Simulation summary

r2SCAN+rVV10 predicts that triclinic PbZn₂SiSbP₃ (space group No. 1) (remark: doubtful: the gap is so narrow that the bands may be crossed or inverted) has a calculated band gap of 0.1 eV. DFT-r2SCAN gives MgZnO2 (space group R3m) (at 4 GPa) a lowest optical phonon at the zone centre (negative if imaginary) of 116.5 cm⁻¹, a mean electronic relative permittivity of 3.451 and a long-wavelength refractive index (mean over directions) of 1.858.